Simulation summary

gaseous CoH(chd)⁺, doublet, rearranged, cation of: (1,3-cyclohexadiene)hydridocobalt by ωB97X-D3(BJ) => shortest Co–H distance 2.035 angstrom, shortest Co–C distance 2.015 angstrom